First-principles data

| compound | symmetry | method | calculated band gap [eV] |
|---|---|---|---|
| RuTiO₄ | #65 | WC | 0.00 |